Simulation summary

formula & space group & theory & result \\
\hline
Sc4Ru3Pt & R-3m & r2SCAN meta-GGA & mean Sc Bader volume 9.9 Å3; mean Ru Bader volume 22.4 Å3; mean Pt Bader volume 25.0 Å3 \\
Tl2Np2ZrSe6 & C2/m & r²SCAN+rVV10 & mean Tl Bader volume 31.7 Å3; mean Np Bader volume 21.9 Å3; mean Zr Bader volume 13.9 Å3; mean Se Bader volume 34.6 Å3 \\
Y$_{6}$Mn$_{2}$Ga & Immm & r2SCAN meta-GGA & mean Y Bader volume 22.6 Å3; mean Mn Bader volume 31.9 Å3; mean Ga Bader volume 40.6 Å3 \\
Ti$_{5}$B$_{2}$P & I4/mcm & r2SCAN meta-GGA & mean Ti Bader volume 10.8 Å3; mean B Bader volume 13.6 Å3; mean P Bader volume 22.0 Å3 \\